Al2As2BInSb2 in Amm2 / DFT (r2SCAN) / formation enthalpy -0.05 eV/atom
fluorite-type nickel disilicide, neutral antisite Si on the Ni sublattice (Si_Ni), 24-atom supercell / DFT-PBEsol / density of states N(E) averaged over approximately EF ± 0.4 eV 0.296 states/eV per atom
MoSi2-type AlAu2, (001) slab, 13.1 Å slab / DFT (r2SCAN) (remark: doubtful) / density of states N(E) averaged over approximately EF ± 0.2 eV 0.257 states/eV per atom
In6N5P in P31m / DFT-PBEsol / V/N 16.8 Å³ per atom